Calculated properties

Within HSE06 on r2SCAN geometries, a Ga atom (bonded to 4 O; 2.98 Å from the defect) at interstitial H (charge -1; as a hydroxyl; nearest metals Ga at 2.3 Å, Zn at 2.5 Å, Ga at 2.8 Å, Zn at 2.8 Å and Ga at 2.9 Å) in amorphous phase of In-Ga-Zn-O with 1:3:2 cation stoichiometry (remark: such values missed their lab check; a learned potential made the glass; metals trap two of the electrons, and in HSE06 such forms are almost never as stable as charge +1) is found to have a ⁷¹Ga quadrupolar coupling constant C_Q of 19.8 MHz.